Calculations on an O vacancy with added F near the interface of Al2O3 on cation-terminated In0.5Ga0.5As(001) (0.1 Å from interface 1 into the In0.5Ga0.5As, whose upper (001) face is cation-terminated and abuts Al2O3) with HSE06 hybrid DFT (remark: one site in one model; includes a wider rearrangement of the stack; not checked against measurements) yield a binding energy (positive if bound) relative to a free F atom (charge +1 before and after) of 5.18 eV, a binding energy (positive if bound) relative to a free F atom (charge 0 before and after) of 3.61 eV, a binding energy (positive if bound) relative to a free F atom (charge -1 before and after) of 5.63 eV, a binding energy (positive if bound) relative to a free F atom (Fermi level at the VBM of In0.5Ga0.5As) of 4.85 eV, a binding energy (positive if bound) relative to a free F atom (Fermi level at mid-gap of In0.5Ga0.5As) of 4.59 eV and a binding energy (positive if bound) relative to a free F atom (Fermi level at the CBM of In0.5Ga0.5As) of 4.33 eV.

With HISS, we obtain for an O vacancy with added F near the interface of amorphous HfO2 on amorphous SiO2 (5.5 Å into the amorphous HfO2 from interface 1) (remark: one site in one model; not checked against measurements) a binding energy (positive if bound) relative to a free F atom (charge +1 before and after) of 7.02 eV and a binding energy (positive if bound) relative to a free F atom (Fermi level at the CBM of amorphous HfO2) of 5.63 eV.

Calculations on a P vacancy with added F near the interface of Al2O3 on In-terminated InP(001) (2.0 Å into the InP from interface 1, the upper cation-terminated (001) face of InP against Al2O3) with HISS (remark: one site in one model; not checked against measurements) yield a binding energy (positive if bound) relative to a free F atom (charge +2 before and after) of 5.65 eV and a binding energy (positive if bound) relative to a free F atom (Fermi level at the VBM of InP) of 4.92 eV.

Calculations on an O vacancy with added F near the interface of amorphous Al2O3 on amorphous SiO2 (2.1 Å into the amorphous Al2O3 from interface 1) with r2SCAN meta-GGA (remark: one site in one model; includes a wider rearrangement of the stack; not checked against measurements) yield a binding energy (positive if bound) relative to a free F atom (Fermi level at the CBM of amorphous Al2O3) of 6.80 eV.

Calculations on C_O + F near the interface of amorphous HfO2 on amorphous InGaZnO4 (3.1 Å from interface 1 on the amorphous InGaZnO4 side) with HSE06 hybrid DFT (remark: one site in one model; includes a wider rearrangement of the stack; an unsure charge correction; not checked against measurements) yield a binding energy (positive if bound) relative to a free F atom (Fermi level at the VBM of amorphous InGaZnO4) of 1.53 eV, a binding energy (positive if bound) relative to a free F atom (Fermi level at mid-gap of amorphous InGaZnO4) of 2.84 eV and a binding energy (positive if bound) relative to a free F atom (Fermi level at the CBM of amorphous InGaZnO4) of 4.15 eV.

Calculations on a •N≡Si2Ga dangling bond with an added F, near the interface of Si3N4 on polar-face GaN (a-Si3N4/GaN(0001) Ga-face, interface 1, 1.1 Å into the a-Si3N4) with HISS (remark: one site in one model; the site was built around H, so may be tight; a lower structure may be missing; the passivant doesn't stay bonded at the defect; the defect moves or rebonds away from this site; not checked against measurements) yield a binding energy (positive if bound) relative to a free F atom (charge -1 before and after) of 2.14 eV, a binding energy (positive if bound) relative to a free F atom (Fermi level at mid-gap of GaN) of 2.14 eV and a binding energy (positive if bound) relative to a free F atom (Fermi level at the CBM of GaN) of 3.94 eV.

With HISS, we obtain for the Si_2Ge≡Ge• dangling bond with added F, near the SiO2/relaxed Si0.5Ge0.5(001) interface (within Si0.5Ge0.5, 1.4 Å from interface no. 1) (remark: one site in one model; the site was built around H, so may be tight; a lower structure may be missing; not checked against measurements) a binding energy (positive if bound) relative to a free F atom (charge 0 before and after) of 4.62 eV, a binding energy (positive if bound) relative to a free F atom (Fermi level at the VBM of Si0.5Ge0.5) of 4.49 eV, a binding energy (positive if bound) relative to a free F atom (Fermi level at mid-gap of Si0.5Ge0.5) of 4.62 eV and a binding energy (positive if bound) relative to a free F atom (Fermi level at the CBM of Si0.5Ge0.5) of 4.33 eV.

Calculations on an N dangling bond (backed by three Si) with added F near the interface of Si3N4 on Si(111) (5.1 Å into the amorphous Si3N4 from interface 1) with HSE06 hybrid DFT (remark: one site in one model; the site was built around H, so may be tight; a lower structure may be missing; not checked against measurements) yield a binding energy (positive if bound) relative to a free F atom (Fermi level at the VBM of Si) of 0.70 eV, a binding energy (positive if bound) relative to a free F atom (Fermi level at mid-gap of Si) of 0.14 eV and a binding energy (positive if bound) relative to a free F atom (Fermi level at the CBM of Si) of -0.42 eV.

Calculations on C_O + F near the interface of amorphous Al2O3 on amorphous InGaZnO4 (1.2 Å from interface 1 on the amorphous InGaZnO4 side) with HISS (remark: one site in one model; includes a wider rearrangement of the stack; an unsure charge correction; its depth differs with its charge; not checked against measurements) yield a binding energy (positive if bound) relative to a free F atom (Fermi level at the VBM of amorphous InGaZnO4) of 1.69 eV and a binding energy (positive if bound) relative to a free F atom (Fermi level at mid-gap of amorphous InGaZnO4) of 3.47 eV.